Computed values

1. amorphous In-Ga oxide (In:Ga = 2:1), O atom (bonded to 1 In and 2 Ga; 3.89 Å from the defect) at an O vacancy holding one H (charge -1; as H on metal; the missing O was bonded to 4 In; nearest metals In at 2.1 Å, In at 2.2 Å, In at 2.3 Å, In at 2.4 Å and Ga at 2.7 Å): r2SCAN meta-GGA (remark: not checked against measurements; a learned potential made the glass; it may ionize in a larger cell; metals trap two of the electrons, and in HSE06 such forms are almost never as stable as charge +1; without the cell's charged background, about 0.2 eV higher per unit of positive charge; with the core hole its sign may differ) initial-state contribution to the O 1s binding energy shift from the average over O atoms in the defect-free film 0.43 eV, initial-state chemical shift of the O 1s XPS binding energy from the same atom's defect-free value 0.00 eV